Calculated properties

With HSE06-D3(BJ)//r²SCAN+rVV10, we obtain for the etch step (*O)SiF3 + HF(g) + H2O(g) → *OH + H2O(g) + SiF4(g) (HF breaking the last Si-O back bond, with H2O as the proton's relay; once the site has reacted with 2 HF) on α-cristobalite SiO2(101) with 4.9 NH2 per nm² (1.63 nm² cell) (remark: r2SCAN+rVV10 missed its lab check on barriers; a higher saddle may lie on the way; a lower path may exist; the saddle covers only a later part of the step; the saddle covers only part of the step; the surface is metastable, as it has a lower form) an Ea,rev (from adsorbed products) of 0.39 eV.
Calculations on one Nb atom on free-standing monolayer 1H-WSe2 with a vacancy of one W and all its six Se neighbours with r²SCAN+rVV10 (remark: this method missed its lab check; includes a lasting relaxation of the sheet; the empty opening is metastable) yield an E_ads at the most favorable site, referenced to the isolated atom, positive for binding of 8.23 eV, a formation energy at the most stable site, referenced to bulk Nb of -1.47 eV and a ΔE at the most stable site, relative to an adatom on the defect-free sheet of -6.53 eV.
With HSE06 + one-dimensional multiphonon theory, we obtain for the Bi_Ga defect in beta-gallia (#12) (Ga site, CN = 6 (O), d_avg = 2.00 Å, M = 0 μB (q = +2), 1 μB (q = +1)) (remark: the host also self-traps holes; other routes probably dominate; the repulsion is overstated; such values missed their lab check badly, and real capture can be far faster) a direct MPE hole capture cross section at 300 K (initial charge +1) of 1.9e-23 cm², a direct MPE hole capture cross section at 450 K (initial charge +1) of 1.9e-22 cm², a direct multiphonon hole capture coefficient at 300 K for the defect in charge state +1 of 1.1e-16 cm³/s and a local Arrhenius activation energy of the cross-section for capturing a hole at charge +1, near 300 K of 0.15 eV.
Calculations on the reactant complex of the gas-phase oxygen transfer WCp2 + N2O → WOCp2 + N2 (multiplicity = 3) with r²SCAN-D4//ωB97X-D3(BJ) (remark: not checked against measurements; strong spin-orbit coupling is left out) yield a H(298 K) − ΣH(free reactants, 298 K) of -7.9 kJ/mol.